First-principles data

formula  space group  system  theory  remark  result  measured
InAl4PSb4  I-4  at 1 GPa  HSE06  -  volume 28 Å³/atom  -
Li5HCl4  I4/mmm, tetragonal  uniaxially strained by -1% along [110]  HSE06  -  theoretical band gap 5.8 eV  -
Cu3Pb  Pmmn, orthorhombic  -  PET-OMat-S (machine-learned potential)  -  Voigt–Reuss–Hill shear modulus 17.70 GPa; isotropic Young's modulus in the Voigt–Reuss–Hill (VRH) scheme 49.00 GPa; VRH Poisson's ratio 0.384; longitudinal wave velocity of the polycrystalline aggregate 3.030 km s⁻¹; vt (polycrystal) 1.315 km s⁻¹; Debye temperature ΘD from the average sound velocity 175.0 K  -
Cd4Be3S6Se  R3m  -  r2SCAN  -  volume 21 Å³/atom  -
InGa4AlN6  P3  -1.5% uniaxial strain along [0001]  LDA  -  volume 12 Å³/atom  -
W2CoAg  Pmm2, orthorhombic  -  r2SCAN  -  density of states within about 0.2 eV of the Fermi energy 0.778 states/eV per atom; mean magnitude of the group velocity on the Fermi surface 3.366 10⁵ m/s  -
LaNbP2  R-3m  on the lattice of LaHfP2  PBEsol  -  Debye temperature ΘD from the average sound velocity 381.6 K  -
AgAu3Al4O8  R-3m, rhombohedral  -  mTASK  -  theoretical band gap 1.5 eV  -
AuSnBi  P-43m, cubic  -  WC  doubtful: it includes the strain energy of another functional's geometry  formation energy per atom -0.1 eV per atom  -
Zr2Mo3WO16  P1, triclinic  under biaxial strain of -1% in the (001) plane  PET-OMAD-S (machine-learned potential)  -  volume 13 Å³/atom  -
Cu2ZnGeSTe3  Cm, monoclinic  under biaxial strain of -2.4% in the (001) plane  PBEsol  -  density of states within about 0.2 eV of the Fermi energy 0.088 states/eV per atom; energy difference ΔE with respect to the unstrained lattice 6.671 meV atom⁻¹; average of the two in-plane principal stresses (tension taken as positive) -1.827 GPa  -
N  Cmcm, orthorhombic  pressure: 3 GPa  G0W0+BSE  -  electron–hole binding energy of the lowest direct excitonic state 5.002 eV; photon energy of the first optically allowed exciton resonance 11.55 eV; refractive index at 589 nm including excitonic effects 1.401  N2 (solid) at ambient pressure: refractive index = 1.22 (4 K)
Hf5Al  P-62m, hexagonal  -  OFR2  -  volume 21 Å³/atom  -
Tl2TeO4  I4/mmm, tetragonal  -  r2SCAN  -  B0 48 GPa  -
Pb2Mn2STe3  C2/m, monoclinic  keeping the Pb2Cd2STe3 lattice  r2SCAN  -  maximum site-projected spin moment 4.504 Bohr magnetons  -
Ca2Ti2SnO8  C2/m, monoclinic  uniaxially strained by +1.5% along [001]  LDA  -  direction-averaged hole mass mh (harmonic mean) 2.482 m_e  -
YScMg6  P4/mmm, tetragonal  -  PET-MAD-S 1.6 (machine-learned potential)  -  volume 24 Å³/atom  -
CaZrP2O8  C2/m, monoclinic  -  rSCAN  doubtful  direction-averaged hole mass mh (harmonic mean) 3.692 m_e  -
MgZrRhIn  F-43m, cubic  -  LDA  -  lowest optical phonon frequency at Γ (imaginary shown as negative) 156.6 cm^-1  -
TaSe2  P21/c, monoclinic  -  PBEsol  -  density of states within about 0.4 eV of the Fermi energy 0.551 states/eV per atom  -
IrCoAl2  P4/mmm, tetragonal  under biaxial strain of +1% in the (001) plane  PET-OMat-S (machine-learned potential)  -  energy difference ΔE with respect to the unstrained lattice 2.805 meV atom⁻¹; average of the two in-plane principal stresses (tension taken as positive) 3.516 GPa  -
Cu7Al  Fm-3m, cubic  -  HSE06  -  volume 12 Å³/atom  -
NbS  P-6m2, hexagonal  -  LDA  doubtful: it includes the strain energy of another functional's geometry  formation energy per atom -1.3 eV per atom  -
VSnO4  Pmc21, orthorhombic  -  HSE06  doubtful  direction-averaged hole mass mh (harmonic mean) 5.265 m_e  -
NiPdIn2  Pmmm, orthorhombic  P4/mmm atomic arrangement  HSE12s  -  density of states within about 0.4 eV of the Fermi energy 0.288 states/eV per atom  -
Mn2CoSn  F-43m  -  OFR2  -  density of states within about 0.2 eV of the Fermi energy 1.200 states/eV per atom; mean magnitude of the group velocity on the Fermi surface 2.290 10⁵ m/s; spin polarization around the Fermi energy -57.76 %; maximum site-projected spin moment 3.198 Bohr magnetons  -
NbHfPt2Te8  C2/m, monoclinic  -  HSEsol  -  theoretical band gap 0.0 eV  -
Ag2HgGeS2Te2  Ama2, orthorhombic  -  PBEsol  -  volume 27 Å³/atom  -
C12H12N2Te2  P-1, triclinic  pressure: 2 GPa  r2SCAN+rVV10  -  direction-averaged hole mass mh (harmonic mean) 0.909 m_e  -
scheelite SrWO4  -  +3% shear deformation between [001] and [100]  mBJ  doubtful  direction-averaged hole mass mh (harmonic mean) 3.123 m_e  -
Sc2SnTeSe4  P1, triclinic  -  HSE06  -  theoretical band gap 1.5 eV  -
27H-SiC  P3m1, trigonal  +1% [11-20] uniaxial strain, lateral dimensions fixed  HSE06  -  theoretical smallest direct gap 4.055 eV; energy difference ΔE with respect to the unstrained lattice 1.661 meV atom⁻¹; σ_uniaxial (tensile > 0) 5.128 GPa  unstrained SiC (cubic, F-43m): smallest direct gap = 6.0 eV (300 K)